Simulation summary

monoclinic HfO2 (space group P21/c), Mg on Hf's site next to W on Hf's site, in its lowest form at each charge by HSE06 hybrid DFT (remark: the supercell may bias an open shell's anisotropy; not checked against measurements) → formation energy change ΔE_form at the VBM for defect charge -2 and a -1.5% hydrostatic change in cell volume -7 meV, formation energy change ΔE_form at the VBM for defect charge -2 and a +1.5% hydrostatic change in cell volume 41 meV, change in defect formation energy at -2% biaxial strain in the (001) plane for charge state -2, with the Fermi level at the VBM 41 meV, change in defect formation energy at +2% biaxial strain in the (001) plane for charge state -2, with the Fermi level at the VBM -23 meV, strain-induced shift in formation energy for charge state q = -2 with E_F at the valence band maximum, uniaxial stress along [100], ε = -1% 73 meV, strain-induced shift in formation energy for charge state q = -2 with E_F at the valence band maximum, uniaxial stress along [100], ε = +1% -70 meV
diffusion of the interstitial O along the coincidence interface of C54 TiSi2(001) with N-terminated wurtzite AlN(000-1), matched at 4:9 surface cells, rotated by 0.1°, AlN strained by 2.5% and 1.9%, with a the shortest axis and c the longest by r2SCAN meta-GGA (remark: this method missed its lab check; an idealized interface) → defect segregation energy, E_seg, from the TiSi2 bulk to the boundary (negative for attraction) -2.88 eV
the aqueous cleavage of the Si-N bond of SiF3-N(SiH3)2 (a cluster model of silicon nitride) by HF, 4 further explicit waters, etchant at 1 mol/L, associative path by r2SCAN-D4/SMD//B3LYP-D4 (remark: this method missed its lab check; the change with temperature is unreliable; rough, as its top isn't a saddle; ωB97M-V's Si-N barriers are far below those from measured etch rates) → log10 of the Eyring rate constant per bond (s⁻¹) at 80 °C and 1 M etchant 6.6
silicon, Bi_Si-Au_Si pair, charge -1, spin 1/2, about C1 symmetry, nucleus: Si with 4 Si at 2.36 to 2.37 Å, 5.93 Å from the atom with the most spin by HSE06 hybrid DFT → Voronoi atomic spin population ρ 0.039 electrons, spin-up minus spin-down s occupation in the atom's PAW sphere 0.002 electrons, atomic p spin population ρ_p (PAW sphere) 0.009 electrons, integrated d spin density inside the atomic PAW sphere 0.003 electrons
InGaZnO4 in the amorphous phase, O atom (neighbours Ga at 1.84 Å (which has 4 O), Ga at 1.90 Å (4 O), In at 2.24 Å (4 O); 3.72 Å from the defect) at an O vacancy holding one H (charge 0; as H on metal; the missing O was bonded to 3 In and 1 Zn; nearest metals Zn at 1.8 Å, In at 1.9 Å, In at 2.3 Å, In at 2.3 Å and Ga at 3.5 Å) by LAK on r2SCAN geometries (remark: not checked against measurements; a learned potential made the glass; it may ionize in a larger cell; this form is never the stable one in HSE06) → Fermi contact coupling A_iso of ¹⁷O -61.6 MHz, principal ¹⁷O hyperfine coupling constant of smallest magnitude -55.7 MHz, principal ¹⁷O hyperfine coupling constant of intermediate magnitude -56.0 MHz, principal ¹⁷O hyperfine coupling constant of largest magnitude -73.2 MHz
tantalum disilicide (space group P6222, No. 180), N_i, under 1 bar of N2, if no compound forms by RPBE on rescaled r2SCAN geometries (remark: not checked against measurements) → base-10 logarithm of the solid solubility of nitrogen at 100 °C in atoms per matrix atom -34.1, base-10 logarithm of the solid solubility of nitrogen at 400 °C in atoms per matrix atom -21.0, base-10 logarithm of the solid solubility of nitrogen at 800 °C in atoms per matrix atom -14.9
SiBr2I2* scission to SiBr2I* + I* on Si-terminated ZrSi2 (021) (axis convention c < a < b) by RPBE//rev-vdW-DF2 → E_TS − E(gas-phase reactant) 0.17 eV
4H-SiC (space group P63mc), Mg on Si's site next to interstitial H, on the quasi-cubic site of Si, net spin 2 μB at charge +1 and 1 μB at charge 0, in a metastable form at charge +1 by r2SCAN meta-GGA (remark: one charge would lose its carrier to a band) → total mass-weighted distortion ΔQ (+1/0) 0.72 amu^½ Å, max. atomic displacement, +1/0 0.12 Å
CH3CH2O on O-precovered Ru(0001) (9.8 O/nm²), 1.02 nm² cell by rev-vdW-DF2 (remark: this method missed its lab check on clean surfaces) → formation energy relative to CH4(g), H2O(g) and H2(g) 1.08 eV, change in adsorption energy relative to the clean surface (positive = weaker binding) 0.38 eV
La2Si2O7 glass, reaction La-O + H2S → La-SH + H-O of one molecule with one La-O bond, at one 2.43 Å bond picked as typical, with the attacked La bonded to 6 O, and the leaving O to 1 Si and 2 La at angles of 116° and 136° to the bond by PBE0-D3(BJ) on r2SCAN+rVV10 geometries (remark: not checked against measurements; a learned potential made the glass; other bonds change too; the search is unsure in glasses with a metal) → insertion energy of the intact molecule from the gas phase to a site beside the bond in the empty glass 0.65 eV
(101)-oriented α-cristobalite SiO2 with 4.9 × 10¹⁴ surface NH2 groups/cm², Al atom (in C4H10AlO; bonded to O and C, and to 2 N of the surface) of the adsorbed product of the step N-H* + AlMe2(OiPr) → N-AlMe(OiPr)* + CH4, coverage 0.61 per nm² by PBEsol ΔSCF on r2SCAN+rVV10 geometries (remark: its lab check passed, but had no case like this; one of several forms of this termination; the surface is metastable, as it has a lower form; its calibration, in a metal, may not carry over; the product may have lower forms) → Al 2p3/2 core ionization energy (relative to the vacuum level of the surface with no adsorbate, calibrated using one experimental peak) 77.46 eV
SiH4 adsorbed on the mixed nickel/silicon-terminated (111) face of NiSi already covered with 8.6 CO species per square nanometer, 1.16 nm² cell by RPBE//rev-vdW-DF2 (remark: the same calculation in rev-vdW-DF2 missed its lab check on clean surfaces; the surface itself rearranges) → E_ads (negative if bound) 0.18 eV, change in adsorption energy relative to the clean surface (positive = weaker binding) 0.05 eV
clean RuAl(110) slab, O atom (bonded to H and C, and to Ru of the surface) of intact adsorbed phenol, coverage 1.00 per nm² by RPBE ΔSCF on r2SCAN+rVV10 geometries (remark: not checked against measurements) → core-level O 1s binding-energy shift (relative to O bonded to H and C in gaseous phenol, after adding the adsorbate-free surface's work function) -1.27 eV
bulk ZnTe (F-43m) in which 3.12% of the zinc sites are occupied by copper (impurity density 5.6×10²⁰ cm⁻³), periodic array of neutral dopants, at the undoped r2SCAN+rVV10 lattice, no spin-orbit coupling by LAK on r2SCAN geometries (remark: not checked against measurements) → Fermi level position below the valence band maximum of the undoped host at the same hole concentration with a jellium background 0.161 eV
ZrO2(-111) (monoclinic, clean surface), ordered monolayer of the thiol C11H24OS (R-SH → RS* + H*, R = 11-hydroxyundecyl, H* on a surface anion), 2.25 molecules per nm², 1 per cell by rev-vdW-DF2 → N_gauche in the tails 0 per cell, average number of bonds between adsorbate and surface, N_b 2 per molecule, average S–Zr bond length (molecule–surface) 2.75 Å
WOCl4_ad on the Si termination of tetragonal WSi2(112) already bearing H adatoms at an areal density of 7.2 nm⁻², 1.24 nm² cell by r2SCAN+rVV10//rev-vdW-DF2 (remark: the same calculation in rev-vdW-DF2 missed its lab check on clean surfaces; the layer rearranges into a higher form than its reference, and a lower one may exist) → E_ads (negative if bound) -1.87 eV